Relaxed structures from a DFT study of these cases, among others:
- the reaction OH(surface) + HBr(g) → Br(surface) + H2O(g) on hydroxylated β-Ga2O3(010), with 5.8 terminal OH and 5.8 bridging OH per nm², after replacing 0.7 OH per nm² by Br
- the reaction OH(surface) + 1/2 Br2(g) → Br(surface) + 1/2 O2(g) + 1/2 H2(g) on hydroxylated β-Ga2O3(010), with 5.8 terminal OH and 5.8 bridging OH per nm², after replacing 0.7 OH per nm² by Br
- the reaction OH(surface) + HBr(g) → Br(surface) + H2O(g) on hydroxylated β-Ga2O3(010), with 5.8 terminal OH and 5.8 bridging OH per nm², after replacing 2.9 OH per nm² by Br
- the reaction OH(surface) + 1/2 Br2(g) → Br(surface) + 1/2 O2(g) + 1/2 H2(g) on hydroxylated β-Ga2O3(010), with 5.8 terminal OH and 5.8 bridging OH per nm², after replacing 2.9 OH per nm² by Br
- the reaction OH(surface) + HBr(g) → Br(surface) + H2O(g) on hydroxylated β-Ga2O3(010), with 5.8 terminal OH and 5.8 bridging OH per nm², after replacing 5.8 OH per nm² by Br
- the reaction OH(surface) + 1/2 Br2(g) → Br(surface) + 1/2 O2(g) + 1/2 H2(g) on hydroxylated β-Ga2O3(010), with 5.8 terminal OH and 5.8 bridging OH per nm², after replacing 5.8 OH per nm² by Br
- the removal of one surface atom as GaBr3(g) on hydroxylated β-Ga2O3(010), with 5.8 terminal OH and 5.8 bridging OH per nm², after replacing 5.8 OH per nm² by Br
- the reaction OH(surface) + HBr(g) → Br(surface) + H2O(g) on hydroxylated β-Ga2O3(010), with 5.8 terminal OH and 5.8 bridging OH per nm², after replacing 8.7 OH per nm² by Br

They can include metastable forms and reference structures, such as a clean host or a free molecule. Learned potentials proposed many of the starting structures, and made any amorphous part.

The surface at one coverage (BrGa48H31O87), relaxed in r2SCAN+rVV10 with the first 64 atoms held:
167
Lattice="11.595 0 0 -2.9132 11.8541 0 0 0 31" pbc="T T F"
H 0.086 2.013 2
H 5.876 2.017 2.003
H 3.481 5.823 2.08
H 9.279 5.826 2.08
H 0.776 6.104 2.14
H 6.575 6.106 2.142
H 3.143 9.469 2.338
H 8.938 9.467 2.337
O 2.661 6.245 2.365
O 8.458 6.245 2.366
O -0.102 5.953 2.536
O 5.697 5.956 2.537
O 2.764 10.25 2.752
O 8.56 10.249 2.75
O -0.211 1.915 2.909
O 5.583 1.913 2.912
H -0.789 7.461 3.334
H 5.008 7.463 3.335
H 4.661 0.448 3.402
H 10.461 0.448 3.402
H -1.98 11.414 3.382
H 3.818 11.414 3.382
H 4.384 3.201 3.571
H 10.173 3.206 3.567
Ga 0.117 4.928 4.009
Ga 5.914 4.929 4.009
Ga 2.827 6.977 3.999
Ga 8.624 6.977 4
O 1.466 0.061 4.066
O 7.263 0.061 4.067
O -1.32 7.886 4.054
O 4.477 7.888 4.054
O 1.3 11.826 4.138
O 7.098 11.827 4.137
O 1.547 3.789 4.156
O 7.344 3.789 4.156
O 4.306 3.982 4.152
O 10.102 3.982 4.155
O 1.374 8.075 4.207
O 7.172 8.075 4.207
Ga 1.709 9.922 4.244
Ga 7.506 9.922 4.243
Ga 1.116 1.959 4.26
Ga 6.912 1.959 4.261
Ga 2.921 4.041 5.534
Ga 8.717 4.042 5.535
Ga 4.236 1.048 5.644
Ga 10.034 1.049 5.644
O 2.686 2.036 5.598
O 8.483 2.036 5.598
O 0.06 5.902 5.586
O 5.857 5.903 5.587
O 2.857 5.961 5.554
O 8.654 5.961 5.554
Ga -0.029 7.827 5.558
Ga 5.768 7.827 5.558
O 0.17 9.835 5.603
O 5.967 9.835 5.604
Ga -1.381 10.825 5.586
Ga 4.416 10.825 5.587
O 2.834 9.941 5.747
O 8.632 9.941 5.747
O 0.026 1.931 5.768
O 5.823 1.93 5.769
O 4.149 3.98 7.049
O -1.289 7.872 7.045
O 4.507 7.885 7.041
O 1.543 3.854 7.128
O 7.343 3.853 7.135
O 9.948 3.985 7.06
Ga -0.035 4.848 7.082
Ga 5.763 4.837 7.069
Ga 2.902 7.005 7.071
Ga 8.696 6.998 7.075
O 1.328 8.005 7.138
O 7.128 8.009 7.136
O 4.274 0.048 7.187
O 10.073 0.048 7.187
Ga 1.327 1.874 7.213
Ga 7.132 1.873 7.217
Ga 1.546 9.989 7.212
Ga 7.344 9.99 7.209
O -1.404 11.818 7.151
O 4.396 11.815 7.154
O 2.773 2.061 8.65
O 8.572 2.064 8.649
Ga 8.787 4.043 8.581
Ga 2.978 4.054 8.56
O 0.038 5.885 8.606
O 5.844 5.901 8.57
O 2.814 5.969 8.592
O 8.617 5.96 8.599
Ga -0.117 7.809 8.57
Ga 5.675 7.818 8.567
O 0.098 9.797 8.64
O 5.891 9.803 8.643
Ga 4.356 1.069 8.726
Ga 10.146 1.063 8.731
O 0.16 1.945 8.737
O 5.97 1.931 8.737
O 2.706 9.934 8.742
O 8.503 9.934 8.737
Ga -1.475 10.797 8.694
Ga 4.317 10.805 8.704
O 4.287 4.003 10
O 4.382 7.849 10.019
O -1.407 7.868 10.016
O 10.063 3.995 10.068
Ga 0.064 4.86 10.131
Ga 5.87 4.896 10.092
Ga 2.797 6.962 10.14
Ga 8.603 6.981 10.129
O 4.272 0.044 10.248
Ga 1.425 1.892 10.217
Ga 7.207 1.88 10.246
O 1.645 3.916 10.156
O 7.423 3.91 10.188
O 7.037 7.949 10.15
O 1.245 7.955 10.17
Ga 1.449 9.972 10.233
Ga 7.238 9.966 10.224
O -1.418 11.824 10.228
O 10.077 0.042 10.257
O 4.359 11.817 10.25
Ga 3.202 3.995 11.514
Ga -0.296 7.879 11.528
Ga 5.497 7.856 11.531
O 5.826 1.957 11.647
O 8.591 2.131 11.579
O 2.769 2.161 11.631
Ga 8.925 3.994 11.56
O 0.108 5.966 11.623
O 5.904 5.957 11.612
O 0.044 9.726 11.586
O 5.844 9.699 11.583
O 0.073 2.002 11.652
O 2.854 5.889 11.676
O 8.663 5.915 11.653
O 2.742 9.91 11.745
O 8.543 9.879 11.722
Ga 4.208 1.031 11.817
Ga 10.043 1.052 11.826
Ga -1.418 10.815 11.783
Ga 4.401 10.811 11.809
H 5.773 2.737 12.23
H 5.456 5.474 12.345
H -0.257 5.569 12.436
H 3.383 6.397 12.361
H 9.155 6.405 12.37
H 8.003 10.292 12.438
H 0.589 1.918 12.468
H 2.207 10.32 12.466
O 4.526 4.032 12.861
O -1.328 7.55 13.022
O 4.433 7.522 13.014
O -1.347 11.713 13.346
O 1.491 11.847 13.279
O 7.37 11.84 13.268
H 4.056 8.298 13.438
O 4.607 11.554 13.43
H -1.654 8.319 13.495
H 6.738 0.185 13.716
Br 9.969 4 13.715
H 0.624 11.713 13.697
H 6.5 11.714 13.691
H -2.233 11.782 13.734
H 4.232 4.015 13.775

The surface at one coverage (Br4Ga48H28O84), relaxed in r2SCAN+rVV10 with the first 64 atoms held:
164
Lattice="11.595 0 0 -2.9132 11.8541 0 0 0 31" pbc="T T F"
H 0.086 2.013 2
H 5.876 2.017 2.003
H 3.481 5.823 2.08
H 9.279 5.826 2.08
H 0.776 6.104 2.14
H 6.575 6.106 2.142
H 3.143 9.469 2.338
H 8.938 9.467 2.337
O 2.661 6.245 2.365
O 8.458 6.245 2.366
O -0.102 5.953 2.536
O 5.697 5.956 2.537
O 2.764 10.25 2.752
O 8.56 10.249 2.75
O -0.211 1.915 2.909
O 5.583 1.913 2.912
H -0.789 7.461 3.334
H 5.008 7.463 3.335
H 4.661 0.448 3.402
H 10.461 0.448 3.402
H -1.98 11.414 3.382
H 3.818 11.414 3.382
H 4.384 3.201 3.571
H 10.173 3.206 3.567
Ga 0.117 4.928 4.009
Ga 5.914 4.929 4.009
Ga 2.827 6.977 3.999
Ga 8.624 6.977 4
O 1.466 0.061 4.066
O 7.263 0.061 4.067
O -1.32 7.886 4.054
O 4.477 7.888 4.054
O 1.3 11.826 4.138
O 7.098 11.827 4.137
O 1.547 3.789 4.156
O 7.344 3.789 4.156
O 4.306 3.982 4.152
O 10.102 3.982 4.155
O 1.374 8.075 4.207
O 7.172 8.075 4.207
Ga 1.709 9.922 4.244
Ga 7.506 9.922 4.243
Ga 1.116 1.959 4.26
Ga 6.912 1.959 4.261
Ga 2.921 4.041 5.534
Ga 8.717 4.042 5.535
Ga 4.236 1.048 5.644
Ga 10.034 1.049 5.644
O 2.686 2.036 5.598
O 8.483 2.036 5.598
O 0.06 5.902 5.586
O 5.857 5.903 5.587
O 2.857 5.961 5.554
O 8.654 5.961 5.554
Ga -0.029 7.827 5.558
Ga 5.768 7.827 5.558
O 0.17 9.835 5.603
O 5.967 9.835 5.604
Ga -1.381 10.825 5.586
Ga 4.416 10.825 5.587
O 2.834 9.941 5.747
O 8.632 9.941 5.747
O 0.026 1.931 5.768
O 5.823 1.93 5.769
O 1.545 3.866 7.131
O 7.342 3.866 7.131
O 4.147 3.994 7.064
O 9.945 3.995 7.065
Ga -0.035 4.853 7.088
Ga 5.762 4.853 7.088
Ga 2.902 6.997 7.074
Ga 8.699 6.998 7.075
O -1.285 7.869 7.055
O 4.513 7.869 7.055
O 1.329 7.996 7.136
O 7.126 7.996 7.136
O -1.404 11.82 7.148
O 4.393 11.82 7.148
O 4.276 0.045 7.184
O 10.074 0.046 7.183
Ga 1.33 1.88 7.21
Ga 7.128 1.88 7.21
Ga 1.544 9.984 7.203
Ga 7.342 9.985 7.202
O 2.768 2.072 8.631
O 8.566 2.073 8.631
Ga 2.978 4.056 8.581
Ga 8.775 4.057 8.582
O 0.038 5.885 8.618
O 5.835 5.885 8.618
O 2.827 5.976 8.61
O 8.624 5.977 8.611
Ga -0.113 7.806 8.581
Ga 5.685 7.806 8.581
O 0.102 9.789 8.624
O 5.9 9.79 8.624
Ga 4.347 1.081 8.714
Ga 10.144 1.081 8.714
O 0.158 1.958 8.726
O 5.956 1.959 8.727
O 2.715 9.908 8.72
O 8.513 9.908 8.72
Ga -1.473 10.787 8.682
Ga 4.324 10.788 8.683
O 4.252 3.998 10.073
O 10.05 4 10.074
Ga 0.048 4.867 10.148
Ga 5.844 4.865 10.147
Ga 2.818 6.997 10.139
Ga 8.615 6.997 10.139
O -1.386 7.862 10.071
O 4.411 7.864 10.071
O 4.303 0.059 10.228
O 10.101 0.059 10.228
Ga 1.411 1.86 10.208
Ga 7.209 1.861 10.208
O 1.617 3.906 10.179
O 7.415 3.906 10.178
O 1.25 7.956 10.171
O 7.046 7.956 10.171
Ga 1.457 10.001 10.201
Ga 7.253 10.001 10.2
O -1.423 11.802 10.21
O 4.376 11.803 10.21
O 2.801 2.097 11.54
O 8.6 2.098 11.541
O 0.063 9.763 11.532
O 5.861 9.764 11.531
Ga 3.098 3.954 11.554
Ga 8.897 3.954 11.555
O 2.812 5.888 11.638
O 8.61 5.888 11.639
O 0.058 5.978 11.647
O 5.854 5.977 11.644
Ga -0.232 7.909 11.552
Ga 5.566 7.909 11.551
O 0.106 1.967 11.686
O 5.903 1.966 11.687
O 2.751 9.888 11.688
O 8.549 9.887 11.686
Ga 4.267 1.039 11.819
Ga 10.065 1.039 11.819
Ga -1.413 10.813 11.79
Ga 4.385 10.814 11.79
H 2.209 10.227 12.437
H 8.006 10.22 12.436
H 0.65 1.689 12.451
H 6.448 1.685 12.451
H -0.281 5.566 12.464
H 5.52 5.565 12.463
H 3.141 6.305 12.457
H 8.935 6.305 12.459
O 1.528 0.017 13.256
O 7.324 0.019 13.256
O 1.505 11.816 13.259
O 7.301 11.818 13.261
Br 4.094 3.986 13.71
Br 9.895 3.987 13.71
Br -1.231 7.882 13.711
Br 4.57 7.882 13.711
H 0.64 11.739 13.693
H 6.436 11.742 13.694
H -2.175 11.723 13.794
H 3.621 11.724 13.794

The surface at one coverage (Br8Ga48H24O80), relaxed in r2SCAN+rVV10 with the first 64 atoms held:
160
Lattice="11.595 0 0 -2.9132 11.8541 0 0 0 31" pbc="T T F"
H 0.086 2.013 2
H 5.876 2.017 2.003
H 3.481 5.823 2.08
H 9.279 5.826 2.08
H 0.776 6.104 2.14
H 6.575 6.106 2.142
H 3.143 9.469 2.338
H 8.938 9.467 2.337
O 2.661 6.245 2.365
O 8.458 6.245 2.366
O -0.102 5.953 2.536
O 5.697 5.956 2.537
O 2.764 10.25 2.752
O 8.56 10.249 2.75
O -0.211 1.915 2.909
O 5.583 1.913 2.912
H -0.789 7.461 3.334
H 5.008 7.463 3.335
H 4.661 0.448 3.402
H 10.461 0.448 3.402
H -1.98 11.414 3.382
H 3.818 11.414 3.382
H 4.384 3.201 3.571
H 10.173 3.206 3.567
Ga 0.117 4.928 4.009
Ga 5.914 4.929 4.009
Ga 2.827 6.977 3.999
Ga 8.624 6.977 4
O 1.466 0.061 4.066
O 7.263 0.061 4.067
O -1.32 7.886 4.054
O 4.477 7.888 4.054
O 1.3 11.826 4.138
O 7.098 11.827 4.137
O 1.547 3.789 4.156
O 7.344 3.789 4.156
O 4.306 3.982 4.152
O 10.102 3.982 4.155
O 1.374 8.075 4.207
O 7.172 8.075 4.207
Ga 1.709 9.922 4.244
Ga 7.506 9.922 4.243
Ga 1.116 1.959 4.26
Ga 6.912 1.959 4.261
Ga 2.921 4.041 5.534
Ga 8.717 4.042 5.535
Ga 4.236 1.048 5.644
Ga 10.034 1.049 5.644
O 2.686 2.036 5.598
O 8.483 2.036 5.598
O 0.06 5.902 5.586
O 5.857 5.903 5.587
O 2.857 5.961 5.554
O 8.654 5.961 5.554
Ga -0.029 7.827 5.558
Ga 5.768 7.827 5.558
O 0.17 9.835 5.603
O 5.967 9.835 5.604
Ga -1.381 10.825 5.586
Ga 4.416 10.825 5.587
O 2.834 9.941 5.747
O 8.632 9.941 5.747
O 0.026 1.931 5.768
O 5.823 1.93 5.769
O 4.518 7.885 7.048
O 1.539 3.866 7.124
O 7.333 3.853 7.146
O 4.144 3.992 7.063
O 9.921 3.987 7.09
Ga -0.053 4.838 7.081
Ga 5.762 4.848 7.085
Ga 2.908 7.01 7.061
Ga 8.702 6.985 7.086
O -1.288 7.873 7.05
O 1.329 7.999 7.117
O 7.135 8.004 7.142
O -1.4 11.823 7.14
O 4.274 0.049 7.192
O 10.074 0.05 7.188
Ga 1.335 1.883 7.194
Ga 7.121 1.883 7.226
Ga 1.545 9.989 7.188
Ga 7.346 9.991 7.204
O 4.399 11.822 7.152
O 2.768 2.071 8.609
Ga 8.76 4.044 8.649
Ga 2.963 4.075 8.575
O -0.003 5.869 8.606
O 5.841 5.894 8.601
O 2.824 5.992 8.587
O 8.609 5.973 8.624
Ga -0.098 7.788 8.562
Ga 5.702 7.812 8.568
O 0.117 9.795 8.607
O 5.914 9.807 8.638
Ga 4.337 1.066 8.737
Ga 10.135 1.076 8.728
O 0.151 1.946 8.704
O 8.554 2.05 8.661
O 2.739 9.922 8.69
O 8.523 9.934 8.721
Ga -1.457 10.781 8.661
Ga 4.343 10.808 8.698
O 5.952 1.918 8.752
O -1.379 7.882 10.041
O 4.464 7.869 10.05
O 4.198 4.064 10.073
Ga -0.039 4.863 10.146
Ga 5.826 4.861 10.126
Ga 2.856 7.019 10.11
O 1.264 7.937 10.084
Ga 1.405 1.886 10.158
O 1.559 3.937 10.159
O 7.375 3.876 10.19
O 9.959 4.013 10.175
Ga 8.635 6.988 10.151
O 7.101 8.008 10.193
Ga 1.496 9.942 10.15
Ga 7.284 10.001 10.209
O -1.378 11.805 10.196
O 4.328 0.014 10.277
O 10.11 0.048 10.257
Ga 7.199 1.868 10.255
O 4.35 11.794 10.267
O 2.802 2.154 11.4
Ga 3.011 4.029 11.546
Ga -0.229 7.873 11.517
O 0.157 9.7 11.505
O 2.868 9.681 11.544
O 0.111 1.861 11.595
O 5.751 2.001 11.645
O 8.585 2.056 11.59
O 0.125 6.018 11.602
O 2.847 5.97 11.63
O 5.838 6.004 11.58
Ga 5.595 7.915 11.551
O 5.916 9.79 11.58
O 8.688 5.932 11.672
O 8.697 9.943 11.68
Ga -1.261 10.815 11.736
Ga 10.059 1.022 11.842
Ga 4.177 1.061 11.791
Ga 8.786 3.953 11.777
Ga 4.391 10.779 11.822
H 0.284 2.468 12.337
H 6.094 2.457 12.45
H -0.143 5.567 12.437
H 6.157 5.572 12.409
H 3.283 6.339 12.422
H 2.435 9.566 12.401
H 8.944 6.388 12.496
H 8.224 9.996 12.53
Br 10.579 3.94 13.549
Br 2.796 0.045 13.587
Br 7.096 4.045 13.625
Br 4.65 7.849 13.726
Br -1.233 7.93 13.691
Br 3.756 11.735 13.816
Br 3.386 3.922 13.854
Br 7.409 11.833 13.89

The surface at one coverage (Br12Ga48H20O76), relaxed in r2SCAN+rVV10 with the first 64 atoms held:
156
Lattice="11.595 0 0 -2.9132 11.8541 0 0 0 31" pbc="T T F"
H 0.086 2.013 2
H 5.876 2.017 2.003
H 3.481 5.823 2.08
H 9.279 5.826 2.08
H 0.776 6.104 2.14
H 6.575 6.106 2.142
H 3.143 9.469 2.338
H 8.938 9.467 2.337
O 2.661 6.245 2.365
O 8.458 6.245 2.366
O -0.102 5.953 2.536
O 5.697 5.956 2.537
O 2.764 10.25 2.752
O 8.56 10.249 2.75
O -0.211 1.915 2.909
O 5.583 1.913 2.912
H -0.789 7.461 3.334
H 5.008 7.463 3.335
H 4.661 0.448 3.402
H 10.461 0.448 3.402
H -1.98 11.414 3.382
H 3.818 11.414 3.382
H 4.384 3.201 3.571
H 10.173 3.206 3.567
Ga 0.117 4.928 4.009
Ga 5.914 4.929 4.009
Ga 2.827 6.977 3.999
Ga 8.624 6.977 4
O 1.466 0.061 4.066
O 7.263 0.061 4.067
O -1.32 7.886 4.054
O 4.477 7.888 4.054
O 1.3 11.826 4.138
O 7.098 11.827 4.137
O 1.547 3.789 4.156
O 7.344 3.789 4.156
O 4.306 3.982 4.152
O 10.102 3.982 4.155
O 1.374 8.075 4.207
O 7.172 8.075 4.207
Ga 1.709 9.922 4.244
Ga 7.506 9.922 4.243
Ga 1.116 1.959 4.26
Ga 6.912 1.959 4.261
Ga 2.921 4.041 5.534
Ga 8.717 4.042 5.535
Ga 4.236 1.048 5.644
Ga 10.034 1.049 5.644
O 2.686 2.036 5.598
O 8.483 2.036 5.598
O 0.06 5.902 5.586
O 5.857 5.903 5.587
O 2.857 5.961 5.554
O 8.654 5.961 5.554
Ga -0.029 7.827 5.558
Ga 5.768 7.827 5.558
O 0.17 9.835 5.603
O 5.967 9.835 5.604
Ga -1.381 10.825 5.586
Ga 4.416 10.825 5.587
O 2.834 9.941 5.747
O 8.632 9.941 5.747
O 0.026 1.931 5.768
O 5.823 1.93 5.769
O 1.531 3.854 7.144
O 7.337 3.868 7.116
O 4.138 4.004 7.068
O 9.927 3.991 7.075
Ga -0.057 4.845 7.083
Ga 5.763 4.856 7.099
Ga 2.922 7.011 7.062
Ga 8.699 6.994 7.083
O -1.275 7.858 7.057
O 4.53 7.872 7.06
O 1.34 8.008 7.148
O 7.131 7.993 7.11
O -1.394 11.839 7.134
O 4.264 0.031 7.173
O 10.084 0.065 7.204
Ga 1.31 1.888 7.189
Ga 7.153 1.867 7.2
Ga 1.56 9.981 7.18
Ga 7.316 10.001 7.188
O 4.383 11.802 7.167
O 2.8 2.054 8.597
O 8.556 2.057 8.63
Ga 2.981 4.08 8.582
Ga 8.721 4.054 8.611
O 0.049 5.869 8.616
O 5.79 5.88 8.646
O 2.806 5.988 8.59
O 8.668 5.977 8.629
Ga -0.117 7.782 8.579
Ga 5.746 7.804 8.595
O 0.071 9.814 8.585
O 5.907 9.803 8.619
Ga 4.369 1.054 8.697
O 5.921 1.979 8.672
O 8.553 9.884 8.653
O 2.696 9.988 8.746
Ga -1.495 10.818 8.661
Ga 10.118 1.048 8.802
O 0.17 1.885 8.758
Ga 4.346 10.818 8.764
O 10.052 3.91 10.034
O 7.112 7.941 10.044
O 4.371 7.963 9.985
Ga 1.547 1.821 10.082
O 1.578 3.824 10.147
O 7.356 3.921 10.099
O 4.175 4.053 10.123
Ga 0.03 4.828 10.129
Ga 2.809 7.021 10.097
O -1.306 7.838 10.105
O 1.288 8.051 10.144
Ga 1.319 10.051 10.071
Ga 7.079 1.969 10.187
Ga 5.805 4.869 10.191
Ga 8.666 7.003 10.163
Ga 7.385 9.871 10.16
O -1.466 11.792 10.235
O 7.262 0.011 10.278
O 4.343 0.074 10.262
O 7.211 11.815 10.288
O 8.444 1.894 11.525
O 2.739 2.018 11.512
O 2.764 5.872 11.534
O 0.14 6.011 11.543
O 0.128 9.852 11.507
Ga 5.777 11.849 11.527
O 5.71 2.225 11.587
Ga 2.974 3.922 11.597
Ga -0.115 7.951 11.589
Ga 5.041 8.437 11.632
O 8.755 9.623 11.584
O 6.057 9.915 11.555
Ga 9.327 3.455 11.695
Ga -1.398 10.827 11.839
Ga 4.267 1.044 11.866
Br 8.818 5.818 12.293
Br 5.665 6.161 12.336
H 6.18 2.361 12.434
H 0.1 5.593 12.416
H 2.727 6.296 12.403
H 8.248 9.624 12.409
Br -0.308 3.081 12.9
Br 3.159 8.831 12.931
Br -1.885 11.783 13.821
Br 4.683 0.108 13.869
Br 3.276 3.955 13.898
Br -0.405 7.936 13.9
Br 5.777 11.609 13.966
Br 7.394 3.38 14.288
Ga 8.284 1.623 15.588
Br 10.334 2.115 16.446
Br 6.744 0.722 16.998

The surface at one coverage (Br16Ga48H16O72), relaxed in r2SCAN+rVV10 with the first 64 atoms held:
152
Lattice="11.595 0 0 -2.9132 11.8541 0 0 0 31" pbc="T T F"
H 0.086 2.013 2
H 5.876 2.017 2.003
H 3.481 5.823 2.08
H 9.279 5.826 2.08
H 0.776 6.104 2.14
H 6.575 6.106 2.142
H 3.143 9.469 2.338
H 8.938 9.467 2.337
O 2.661 6.245 2.365
O 8.458 6.245 2.366
O -0.102 5.953 2.536
O 5.697 5.956 2.537
O 2.764 10.25 2.752
O 8.56 10.249 2.75
O -0.211 1.915 2.909
O 5.583 1.913 2.912
H -0.789 7.461 3.334
H 5.008 7.463 3.335
H 4.661 0.448 3.402
H 10.461 0.448 3.402
H -1.98 11.414 3.382
H 3.818 11.414 3.382
H 4.384 3.201 3.571
H 10.173 3.206 3.567
Ga 0.117 4.928 4.009
Ga 5.914 4.929 4.009
Ga 2.827 6.977 3.999
Ga 8.624 6.977 4
O 1.466 0.061 4.066
O 7.263 0.061 4.067
O -1.32 7.886 4.054
O 4.477 7.888 4.054
O 1.3 11.826 4.138
O 7.098 11.827 4.137
O 1.547 3.789 4.156
O 7.344 3.789 4.156
O 4.306 3.982 4.152
O 10.102 3.982 4.155
O 1.374 8.075 4.207
O 7.172 8.075 4.207
Ga 1.709 9.922 4.244
Ga 7.506 9.922 4.243
Ga 1.116 1.959 4.26
Ga 6.912 1.959 4.261
Ga 2.921 4.041 5.534
Ga 8.717 4.042 5.535
Ga 4.236 1.048 5.644
Ga 10.034 1.049 5.644
O 2.686 2.036 5.598
O 8.483 2.036 5.598
O 0.06 5.902 5.586
O 5.857 5.903 5.587
O 2.857 5.961 5.554
O 8.654 5.961 5.554
Ga -0.029 7.827 5.558
Ga 5.768 7.827 5.558
O 0.17 9.835 5.603
O 5.967 9.835 5.604
Ga -1.381 10.825 5.586
Ga 4.416 10.825 5.587
O 2.834 9.941 5.747
O 8.632 9.941 5.747
O 0.026 1.931 5.768
O 5.823 1.93 5.769
O 1.539 3.881 7.129
O 7.323 3.858 7.097
O 4.123 4.017 7.107
O 9.926 4.005 7.108
Ga -0.047 4.852 7.101
Ga 5.749 4.856 7.094
Ga 2.915 6.992 7.082
Ga 8.706 6.996 7.074
O -1.268 7.843 7.075
O 4.528 7.86 7.083
O 1.336 7.983 7.12
O 7.136 8.002 7.103
O -1.393 11.842 7.142
O 4.392 11.836 7.133
O 4.257 0.031 7.185
O 10.081 0.037 7.167
Ga 1.335 1.901 7.196
Ga 7.12 1.889 7.18
Ga 1.54 9.975 7.178
Ga 7.344 9.986 7.153
O 8.597 2.043 8.594
O 2.762 2.086 8.636
Ga 8.742 4.04 8.633
O 5.799 5.901 8.64
O 8.617 5.949 8.605
O 2.882 5.992 8.648
Ga -0.088 7.78 8.61
Ga 5.719 7.823 8.607
O 0.092 9.769 8.609
O 5.872 9.837 8.566
O 8.579 9.959 8.644
Ga 10.152 1.039 8.718
O 5.901 1.872 8.688
O 0.11 1.993 8.695
Ga 2.947 4.072 8.66
O -0.008 5.871 8.66
O 2.764 9.893 8.675
Ga -1.429 10.852 8.714
Ga 4.315 10.854 8.699
Ga 4.292 1.018 8.765
O 7.33 3.772 9.923
O 7.123 8.103 9.929
O 1.317 7.95 10.049
Ga 7.258 9.969 9.983
Ga 7.197 1.903 10.066
Ga 1.341 1.981 10.15
O 1.542 3.925 10.121
Ga 5.888 4.827 10.123
Ga 8.505 6.973 10.107
O -1.462 7.809 10.09
Ga 1.497 9.87 10.095
O 1.471 0.034 10.225
O 4.258 4.001 10.179
Ga 0.017 4.909 10.219
Ga 2.877 7.021 10.156
O 4.493 7.928 10.184
O 1.401 11.781 10.243
O 4.378 11.848 10.238
O 7.221 11.844 10.21
O 9.957 4.114 10.318
Ga 8.729 0.007 11.495
O 8.423 1.842 11.511
O 2.73 1.859 11.456
O 0.148 9.92 11.461
Ga -0.027 11.833 11.483
O 6.195 10.025 11.567
Ga -0.82 8.427 11.705
Ga 4.967 8.717 11.796
Ga 9.515 3.236 11.921
Ga 3.679 3.338 11.862
Br 7.171 5.935 11.908
Br -0.071 2.004 12.331
Br 3.289 5.989 12.274
Br -0.074 6.168 12.384
Br 2.934 9.742 12.385
Br 5.739 2.58 12.647
Br 8.998 8.942 13.059
Br 0.203 11.614 13.942
Br 9.101 4.053 14.019
Br 5.589 7.991 14.04
Br 8.565 0.137 14.056
Br 2.582 3.619 14.244
Ga 5.339 10.038 15.45
Ga 2.516 1.565 15.496
Br 0.368 1.215 16.138
Br 3.211 10.046 16.226
Br 7.101 9.816 16.854
Br 4.199 1.586 17.016
